Task: estimate the DFT-r2SCAN result for a $\mathrm{Hf_{Mg}}$ center in rock-salt MgO (spin-polarized, total moment 1 μB at charge state +1 and 2 μB at charge state 0) (remark: this method missed its lab check).
Answer: transition level above valence band (+1/0) 5.52 eV and transition level below conduction band (+1/0) 0.17 eV

Q: What does DD-PBE0 on HSE06 geometries give for the $\mathrm{F_{O}}$–$\mathrm{F_{O}}$ center in tetragonal ZrSiO$_4$ in I4$_1$/amd (charge +1, spin 1/2, about C2 symmetry, nucleus: Zr with 6 O at 2.14 to 2.33 Å and 2 F at 2.32 Å, with the most spin) (remark: not checked against measurements; this charge is never the stable one)?
A: The quadrupole coupling eQVzz/h of ⁹¹Zr is -30.3 MHz.

Task: estimate the DFT-r2SCAN result for dissolved Ru in cubic NiSi$_2$ in Fm$\bar{3}$m (element-rich limits at μ$_i$ = μ$_i$(pure element) or where a vacancy formation energy reaches zero, other compounds neglected) (remark: not checked against measurements).
Answer: equilibrium activation energy of diffusion as an interstitial, from its most stable site (Ni-rich) 5.57 eV and equilibrium activation energy of diffusion as an interstitial, from its most stable site (Si-rich) 5.91 eV

Q: What does r2SCAN+rVV10 give for the reaction Pb (adatom) + Si (top layer) → Pb (top layer) + Si (adatom) (incorporation of an adatom) on clean Si(001)-(2×1) under −3.0% biaxial strain (2.22 nm² surface cell)?
A: The mean length of the Pb atom's bonds to the host (as an adatom) is 2.85 Å and the mean length of the Pb atom's bonds to the host (in the top layer) is 2.76 Å.

Q: What does rev-vdW-DF2 give for CH$_3$ adsorbed on a (0001) ruthenium surface already carrying 2.5 acetylacetonate groups per square nanometer (1.59 nm² cell, acac: acetylacetonate)?
A: The shortest bond from adsorbate C to surface Ru is 2.27 Å and the longest C-H bond length within the adsorbate is 1.13 Å.

Q: What does transition-state theory on r2SCAN+rVV10 give for one Au adatom at the triangular-microfaceted B step of the Ag(111) surface (remark: this method missed its lab check on barriers; the prefactor is assumed, and may be tenfold off)?
A: The rate per path of descending the step by exchange (25 °C) is 8.6e+09 s⁻¹ and the rate per path of descending the step by exchange (100 °C) is 2.3e+10 s⁻¹.

Task: estimate the r2SCAN+rVV10 with HSE06 band edges result for a $\mathrm{Re_{In}}$ center in cubic AlIn$_3$As$_4$ in P$\bar{4}$3m (ordered alloy, under the most favorable growth conditions for the defect, Δμ_Re = 0 eV and Δμ_In = -0.55 eV relative to the elemental phases) (remark: not checked against measurements).
Answer: formation energy with Fermi level at valence band top (charge +3) 2.40 eV, formation energy with Fermi level at valence band top (charge +2) 1.97 eV, formation energy with Fermi level at valence band top (charge +1) 2.19 eV, formation energy with Fermi level at valence band top (charge 0) 2.77 eV, formation energy with Fermi level at valence band top (charge -1) 4.34 eV and formation energy with Fermi level in mid gap 2.71 eV

Q: What does r2SCAN+rVV10//rev-vdW-DF2 give for SiH$_2$Cl/CoSi(100) (Co/Si termination, acac precoverage 2.6 × 10¹⁴ cm⁻²) (1.56 nm² cell, acac: acetylacetonate) (remark: the same calculation in rev-vdW-DF2 missed its lab check on clean surfaces; the slab's lower magnetic state isn't used; the clean surface's cell may differ in width)?
A: The change in adsorption energy from the clean surface (positive if weaker) is 0.81 eV.